Simulation summary

- TaNbCu3Al3 (space group P4mm), neutral Al-on-Nb antisite (Al_Nb), 32-atom cell, chemical potentials of the pure elements: MACE-MPA-0 (machine-learned potential) ΔEf -0.66 eV
- Sc8C3Se3O (space group R-3m), neutral interstitial N (N_i), 30-atom cell, chemical potentials of the pure elements: HSE06 (remark: doubtful: it includes the strain energy of another functional's geometry) ΔEf -3.30 eV